Compound  Space group  Functional  Result
triclinic C14H20O2S  P1, No. 1  r2SCAN+rVV10  average electron effective mass 8.70 m_0
tetragonal Ru2Ba3O7  I4/mmm, No. 139  r²SCAN  Ba 5d PDOS at E_F (states/eV/Ba atom) 0.021; Ru 4d PDOS at E_F (states/eV/Ru atom) 0.67; O 2p PDOS at E_F (states/eV/O atom) 0.080